First-principles data

Formula; Space group; Case; Method; Remark; Result
supported cluster of 4 molybdenum atoms on bare β-Si3N4(0001); -; lowest-lying isomer found, unreacted with the support; r²SCAN+rVV10; "this method missed its lab check; an atom lies within the surface; the intact adatom is only metastable; the surface is metastable, as it has a lower form"; E_b/n relative to isolated adatoms (positive = attractive) -0.11 eV
Ga2O3 in the amorphous state; -; "interstitial H (charge -1; with two electrons trapped on metals)"; DFT-r2SCAN; "not checked against measurements; a learned potential made the glass; without the cell's charged background, about 0.2 eV higher per unit of positive charge; with the core hole its sign may differ; some sites may ionize in a larger cell; most sites include a lasting rearrangement of the glass"; "ΔBE(O 1s) (initial state, with defect minus without for the same atoms, mean over non-OH O at r ≤ 4 Å from the defect, 34-site average) -0.09 eV; initial-state chemical shift of the O 1s binding energy (average for O up to 4 Å from the defect, OH groups excluded, relative to their own defect-free values, lower end of the range over 34 sites) -0.32 eV; initial-state chemical shift of the O 1s binding energy (average for O up to 4 Å from the defect, OH groups excluded, relative to their own defect-free values, upper end of the range over 34 sites) 0.05 eV"
TiTaN2; I41/amd; interstitial F, most stable site, F taken from F2 gas; RPBE on rescaled r²SCAN geometries; "not checked against measurements; the real crystal is probably full of vacancies, unlike this ideal one"; "heat of solution without zero-point correction 1.85 eV; solution energy including r2SCAN zero-point energy 1.90 eV"
AlPt; P213; suspended (100)-oriented film, 0.73 nm in thickness,, 6-atomic-layer slab, both surfaces Al/Pt-terminated and cut 0.92 Å above the next Al/Pt layer, ordered F adlayer on the top surface at 4.2 atoms/nm²; DFT-r2SCAN; -; "optimized spacing between layers 1 and 2, counted from the top surface 0.839 Å; optimized spacing between layers 2 and 3, counted from the top surface 1.576 Å; optimized spacing between layers 3 and 4, counted from the top surface 0.847 Å"
gaseous FeI; -; name: iron monoiodide; binary-encounter-Bethe (BEB) theory on G0W0 levels//ωB97X-D3(BJ); "not checked against measurements; a ground state's spin is unsure"; "electron-impact TICS at 8 eV 0.0293 Å²; electron-impact TICS at 10 eV 0.524 Å²; electron-impact TICS at 12 eV 1.80 Å²; electron-impact TICS at 15 eV 3.68 Å²; electron-impact TICS at 20 eV 5.99 Å²; electron-impact TICS at 30 eV 8.53 Å²"
amorphous In-Zn oxide (In:Zn = 1:1); -; "O atom (bonded to 1 In and 3 Zn; 2.73 Å from the defect) at an O vacancy (charge +2; the missing O was bonded to 2 In and 2 Zn; nearest metals Zn at 2.4 Å, In at 2.5 Å, Zn at 2.7 Å, In at 2.8 Å and Zn at 2.9 Å)"; DFT-r2SCAN; "such values missed their lab check; a learned potential made the glass"; "¹⁷O quadrupolar coupling constant C_Q -2.44 MHz; η (EFG) 0.70"
Mo(110)-(2×1) with 0.5 ML of O in threefold hollow sites; -; "Cl atom (bonded to Ta, and to 2 Mo of the surface; one of 2 alike) of intact adsorbed TaCl5, coverage = 0.89/nm2"; r²SCAN ΔSCF on r²SCAN+rVV10 geometries; "not checked against measurements; at best metastable, as a reacted form is lower"; "ΔE_B(Cl 2p3/2) + Φ(adsorbate-free surface), relative to the average over 5 Cl bonded to Ta in gaseous TaCl5 -1.97 eV; initial-state part of the Cl 2p3/2 shift (relative to Cl bonded to Ta in gaseous TaCl5, a mean over 5 such atoms, after adding the adsorbate-free surface's work function) 0.43 eV; final-state (screening) part of the Cl 2p3/2 shift (relative to Cl bonded to Ta in gaseous TaCl5, a mean over 5 such atoms, after adding the adsorbate-free surface's work function) -2.40 eV"
hydroxylated α-cristobalite SiO2(101) (single silanols, 4.9 OH/nm²); -; "C atom (in C3H9O4Si; bonded to 3 H and O; one of 2 alike) of the adsorbed product of the step O-SiMe2(OMe)* + O3 → O-SiMe(OMe)(OOOMe)* (earlier: SiMe2(OMe)2 binds at O-H and loses OMe as MeOH), coverage = 0.61/nm2"; r²SCAN ΔSCF on r²SCAN+rVV10 geometries; "not checked against measurements; the product may have lower forms"; "core-level C 1s binding-energy shift (relative to C bonded to 3 H and O in gaseous SiMe2(OMe)2) 0.04 eV; initial-state part of the C 1s shift (relative to C bonded to 3 H and O in gaseous SiMe2(OMe)2) 0.80 eV; final-state (screening) part of the C 1s shift (relative to C bonded to 3 H and O in gaseous SiMe2(OMe)2) -0.76 eV"
gas-phase ion-pair formation e⁻ + MnCp(C2Me2)(CO) → Mn(C2Me2)(CO)⁺ + Cp⁻ + e⁻; -; C2Me2: 2-butyne; PBE0-D3(BJ)//ωB97X-D3(BJ); "not checked against measurements; a ground state's spin is unsure"; thermochemical threshold at 0 K 7.18 eV
germanium; -; substitutional vanadium dopant, at the measured lattice, charge -1, spin 1, about Td symmetry, nucleus: V with 4 Ge at 2.46 to 2.47 Å, part of the defect and with the most spin; DD-PBE0 on HSE06 geometries; "transition-metal guests' couplings missed their lab check; the orbital term is left out, and may be large"; "isotropic part of the ⁵¹V A tensor -33.9 MHz; b(⁵¹V) (A_∥ = a + 2b) 0.00 MHz"
H-passivated Si(100)-2×1 surface made up of H–Si–Si–H dimers; -; gain peak (mostly the umbrella of CH3 bonded to C) in the infrared difference spectrum (after less before, reacting groups only, field normal to the surface, 20 cm-1 line width) of the step Si-H* + Hf(NEt2)4 → Si-Hf(NEt2)3* + HNEt2, 1.2 nm² supercell; r²SCAN+rVV10; "not checked against measurements; the product may have lower forms"; IR band strength gained per cell, quoted for a single line with the same peak height 7.0 km/mol
AlN(10-10) with one OH on each top Al and one H on each top N, after 6.5 OH per nm² are replaced by Br; -; surface unit cell of 0.93 nm²; HSE06//r²SCAN+rVV10; the starting surface has a lower form; E_vac(modified) − E_vac(unmodified), each relative to the potential deep in the slab 1.43 eV